Computed values

| Crystal | Space group | Case | Theory | Remark | Result |
|---|---|---|---|---|---|
| a-In–Ga–Zn–O with cation ratio In:Ga:Zn = 1:4:1 | - | Ga atom (bonded to 5 O; 3.58 Å from the defect) at an O vacancy holding one H (charge -1; as H on metal; the missing O was bonded to 1 In, 2 Ga and 1 Zn; nearest metals Zn at 2.1 Å, In at 2.2 Å, Ga at 2.2 Å, Ga at 2.8 Å and Zn at 3.1 Å) | r²SCAN | not checked against measurements; a learned potential made the glass; it may ionize in a larger cell; metals trap two of the electrons, and in HSE06 such forms are almost never as stable as charge +1; without the cell's charged background, about 0.2 eV higher per unit of positive charge; with the core hole its sign may differ | initial-state Ga 1s binding energy relative to the average for gallium in the defect-free film -0.05 eV; Ga 1s binding energy shift without final-state effects, relative to the same atom in the absence of the defect 0.02 eV |
| amorphous-phase Ga2O3 | - | O atom (bonded to 3 Ga; 2.72 Å from the defect) at interstitial H (charge -1; as a hydroxyl; nearest metals Ga at 2.4 Å, Ga at 2.4 Å, Ga at 2.6 Å, Ga at 2.6 Å and Ga at 2.6 Å) | r²SCAN | not checked against measurements; a learned potential made the glass; metals trap two of the electrons; includes a lasting rearrangement of the glass; without the cell's charged background, about 0.2 eV higher per unit of positive charge; with the core hole its sign may differ | initial-state O 1s binding energy relative to the average for oxygen in the defect-free film -0.31 eV; O 1s binding energy shift without final-state effects, relative to the same atom in the absence of the defect -0.17 eV |
| dissociation of adsorbed Al(CH3)2Cl into adsorbed Al(CH3)Cl and CH3 on the Al/Ir-terminated IrAl(110) surface bearing 2.9 PF3 per nm² | - | A = 1.02 nm² | RPBE//rev-vdW-DF2 | the saddle has no imaginary mode on a rigid slab; the clean surface's value is doubtful | ΔETS relative to the clean surface (gas-phase reference for both) 1.05 eV |
| m-zirconium(IV) oxide | - | complex of interstitial O and Zr-site Ta, charge 0, spin 1/2, about C1 symmetry, nucleus: Ta with 7 O at 1.94 to 2.31 Å, part of the defect, 3.73 Å from the atom with the most spin | PBEsol on HSE06 geometries | this charge is never the stable one | Voronoi spin population of the atom 0.000 electrons |
| zinc-blende Si0.5Ge0.5 | F-43m, No. 216 | complex of a H interstitial and Si-site C, ordered compound, not a random alloy, M_tot(q = +1) = 0 μB, M_tot(q = 0) = 1 μB | r²SCAN | the same atoms are lower as another defect; one charge would lose its carrier to a band; such values missed their lab check | reorganisation energy λ for q = +1, starting at the q = 0 equilibrium geometry 0.09 eV; Huang–Rhys factor S for relaxation in charge state +1 from the geometry of charge state 0 4.8; accepting-mode phonon energy ħΩ for charge state +1, along the +1/0 configuration coordinate 19 meV; reorganisation energy λ for q = 0, starting at the q = +1 equilibrium geometry 0.08 eV; Huang–Rhys factor S for relaxation in charge state 0 from the geometry of charge state +1 4.5; accepting-mode phonon energy ħΩ for charge state 0, along the +1/0 configuration coordinate 18 meV |
| gaseous AlMe2(iPr-amd) | - | name: (N,N'-diisopropylacetamidinato)dimethylaluminium | PBE0-D3(BJ)//ωB97X-D3(BJ) | not checked against measurements | vertical ionization energy 7.63 eV; AIE 7.35 eV |
| the gas-phase protolysis NbCp(CO)4 + N2H4 → Nb(NH2NH)(CO)4 + CpH | - | - | ωB97X-D3(BJ) | - | length of the newly formed Nb–N bond in the first product 2.01 angstrom; MBO of the newly formed Nb–N bond in product 1 1.11; Nb Hirshfeld charge (first product) 0.41 e; H-C distance (new bond, second product) 1.11 angstrom; Mayer bond order of the new H-C bond in the second product 0.92 |
| amorphous In-Zn oxide (In:Zn = 2:1) | - | O atom (bonded to 3 In and 1 Zn at 1.88 to 2.24 Å), defect-free, quenched sample 8 | LAK on r2SCAN geometries | such values missed their lab check; a learned potential made the glass | oxygen-17 quadrupolar coupling C_Q -1.95 MHz |
| transition state for C diffusion into Mo(100) | - | between the most favorable on-surface site and the most favorable site in the first 2.15 Å below the surface, 1.3 C atoms/nm² | rev-vdW-DF2 | - | maximum host-atom displacement 1.05 angstrom; energy penalty for host lattice deformation 2.37 eV |
| clean Ru(0001) | - | band of the C-H stretch of CH bonded to two C and Ru (the higher in wavenumber of 2 such; 5 modes per cell) at the reacting site after the step RuCp2 → Ru(C5H5)* + C5H5*, simulation cell of 1.0 nm² | r2SCAN+rVV10 | such values missed their lab check in r2SCAN+rVV10; the product may have lower forms | harmonic wavenumber of the lowest mode in the band 3213 1/cm; upper end of the band's harmonic frequency range 3240 1/cm |
| clean InAs(111)B-2×2 | - | reaction H2(g) → H* + H* (dissociative adsorption) at two atoms of one trimer (bare As and bare As), 1.92 nm² cell | r2SCAN+rVV10 | - | zero-point vibrational contribution to ΔE_ads in the pre-reaction state 0.03 eV; ΔE_ZPE of the product state, referenced to the separated reactants 0.13 eV |
| sublimation 1/2 Zn2(C17H32N3)2(Et)2(s) → ZnC19H37N3(g) (C17H32N3 has SMILES CCN(CC)C(=NC1CCCCC1)[N-]C1CCCCC1) | - | molecular crystal, space group P-1 | rev-vdW-DF2 | this method missed its lab check on differences between like compounds | zero-point energy contribution to the sublimation enthalpy -4.2 kJ mol⁻¹ |
| ZnF2 (110) | - | ligand transfer F* + SiCl2(CH3)2 → Cl* + SiFCl(CH3)2, which hands Cl to a top Zn atom (originally bonded to 5 F), cell area 1.65 nm² | r2SCAN+rVV10 | this method missed its lab check on barriers; a more strongly bound state lies off this path | overall barrier including desorption (largest rise from any state to a later one) 0.89 eV |
| substitutional Co on a top-layer N site of the TiN(100) surface | - | Co does not stay on-site when relaxed | rev-vdW-DF2 | this method missed its lab check on pure metals; a lower state may have been missed; reference state: a lower magnetic state may have been missed | segregation energy relative to the equivalent site 4.3 Å below the surface (negative if this site is favored) -1.61 eV |
| Pt2Al3 | P-3m1 | free-standing 3.11 nm thick (0001) film, 30 atomic layers, both faces Al-terminated and cut 0.97 Å above the next Pt layer | RPBE on rescaled r2SCAN geometries | not checked against measurements | energy per atom relative to the bulk crystal at 0 K 0.087 eV per atom; excess energy normalized by the nominal surface area at 0 K 1.33 J/m^2 |
| the aqueous cleavage of the Si-O bond of Si(OSiH3)2(OH)-OH (a cluster model of SiO2) by HF with H3PO4 | - | 3 further explicit waters, etchant at 1 mol/L, its parts already together, associative path | ωB97M-V/SMD//B3LYP-D4 | this method missed its lab check | Gibbs free energy barrier at 25 °C (largest rise from the reactants or any preceding minimum) 59.5 kJ mol⁻¹; log10 of the Eyring rate constant per bond (s⁻¹) at 25 °C and 1 M preassociated etchant 2.4 |
| H2 on N-precovered Ir(111) (5.8 N/nm²) | - | A = 1.03 nm² | RPBE//rev-vdW-DF2 | the same calculation in rev-vdW-DF2 missed its lab check on clean surfaces; a stray imaginary mode, so a lower structure may lie near | surface binding energy of the adsorbate, Eb (negative if bound) 0.04 eV; change in E_ads with respect to the pristine surface (positive = less strongly bound) 0.02 eV |
| zinc-blende gallium monoarsenide | - | Ga-site Au, charge 0, spin 1, about C3v symmetry, nucleus: As with 4 Ga at 2.45 to 2.47 Å, 6.19 Å from the atom with the most spin, mean of 6 alike | DD-PBE0 on HSE06 geometries | the ground state is unsure; sensitive to the k-mesh; the isotropic part lacks core polarization | isotropic part of the ⁷⁵As hyperfine interaction 9.33 MHz; ⁷⁵As anisotropic HFCC (A∥ − A_iso)/2 8.20 MHz |
| monoclinic InGaZnO4 (indium gallium zinc oxide) | P2/m, No. 10 | complex of O-site N and Zn-site Li, ordered cation arrangement, at the O site with 2 Ga and 2 Zn nearest neighbours, mean distance 2.03 Å, net magnetization 2 μB in charge state +2 and 1 μB in charge state +1, metastable structure in charge state +1 | DD-r2SCAN | one charge is never the lowest (negative U); such values missed their lab check | reorganisation energy λ for q = +2, starting at the q = +1 equilibrium geometry 1.56 eV; reorganisation energy λ for q = +1, starting at the q = +2 equilibrium geometry 1.59 eV |
| amorphous InZnO_x (In/Zn = 5/1) | - | O atom (neighbours In at 2.09 Å (which has 5 O), In at 2.12 Å (6 O), In at 2.20 Å (5 O), In at 2.39 Å (5 O); 2.7 Å from the defect) at interstitial H (charge -1; as H on metal; nearest metals In at 1.8 Å, In at 2.3 Å, In at 2.4 Å, In at 3.6 Å and In at 3.7 Å) | LAK on r2SCAN geometries | such values missed their lab check; a learned potential made the glass; usually not the lowest form at this charge; includes a lasting rearrangement of the glass | oxygen-17 quadrupolar coupling C_Q -1.49 MHz; quadrupole asymmetry parameter η 0.62 |
| atomic N adsorbed on the clean W-terminated WC(0001) surface | - | surface concentration 1.14E14 cm-2 | vdW-DF2 | the same calculation in r2SCAN+rVV10 missed its lab check | adsorption energy, negative when adsorption is favourable -6.86 eV; adsorption energy referenced to half a gas-phase N2 molecule -1.74 eV |
| orthorhombic Si2N2O (disilicon dinitride oxide) | Cmc21, No. 36 | complex of antisite O on the N sublattice and Si-site Al, charge -1, spin 1/2, about C1 symmetry, nucleus: N with 3 Si at 1.73 to 1.74 Å, 2.73 Å from the atom with the most spin | HSE | this charge is never the stable one | isotropic hyperfine parameter A_iso of ¹⁴N 7.75 MHz; axial part b of the ¹⁴N hyperfine interaction (A∥ = a_iso + 2b) 2.24 MHz; ¹⁴N nuclear quadrupole coupling constant -2.11 MHz; η 0.03; Voronoi spin population of the atom 0.052 electrons; net s-electron spin within the atom's projector augmented-wave sphere 0.003 electrons |
| polar Pca2₁ ZrO2 with anion-site N at 3.12% and charge-compensating O vacancies at 1.56% of the O sites | - | Zr32O61N2 supercell of a (001) film at 0% biaxial strain, uniform switching path through Pbcm with oxygen crossing the cation planes | DFT-LDA | the same calculation in r2SCAN+rVV10 missed its lab check; real films switch at far lower fields | homogeneous-switching coercive field from the path's steepest slope, forward 17.0 MV/cm; intrinsic coercive field for backward switching, from the steepest slope of the energy path 16.4 MV/cm |
| ScF3(100) at its fivefold site | - | ligand transfer F* + SiHCl(CH3)2 → Cl* + SiHF(CH3)2, which hands Cl to a top Sc atom (originally bonded to 5 F), 1.62 nm² cell | transition-state theory on rev-vdW-DF2//r2SCAN+rVV10 | r2SCAN+rVV10 missed its lab check on barriers; a lower path may exist | log10 of the reaction rate per free site (s⁻¹) from the gas at 1 Torr and 150 °C 0.0; log10 of the reaction rate per free site (s⁻¹) from the gas at 1 Torr and 250 °C -0.1; log10 of the reaction rate per free site (s⁻¹) from the gas at 1 Torr and 350 °C -0.2; log10(k/s⁻¹) from the adsorbed state at 150 °C 3.4; log10(k/s⁻¹) from the adsorbed state at 250 °C 5.0; log10(k/s⁻¹) from the adsorbed state at 350 °C 6.1 |